Computed values

* ScCuSe<sub>2</sub> (space group P2<sub>1</sub>/c): r²SCAN electron effective mass along [010] 0.62 mₑ, electron effective mass at 19° from the normal to the ab plane 1.2 mₑ, effective mass m<sub>n</sub>* for electrons 19° away from the a axis 2.1 mₑ
* NiNaP<sub>3</sub>O<sub>9</sub> (space group R3): r2SCAN+U electron effective mass in the ab plane 35 mₑ, electron effective mass m<sub>e</sub>* along the c direction 29 mₑ
* Ag<sub>2</sub>BaTe<sub>2</sub> (space group P-3m1): r2SCAN+rVV10 electron effective mass in the ab plane 0.15 mₑ, electron effective mass m<sub>e</sub>* along the c direction 0.19 mₑ
* La<sub>2</sub>AgKBr<sub>8</sub> (space group P2/m): r2SCAN+rVV10 effective electron mass at 5° to the [10−1] direction 13 mₑ, electron effective mass along [010] 18 mₑ